With TASK, we obtain for orthorhombic indium aluminum oxide (InAlO3) (Cmc21, No. 36) an electron effective mass m* of 0.38 m_0.

With DFT-PBEsol, we obtain for Sb at the Sn position (SbSn) (12-fold site) in monoclinic ZrTi6Sn4 intermetallic (C2/m, No. 12) (substitution level 1/12) a ΔE_sub of -0.37 eV.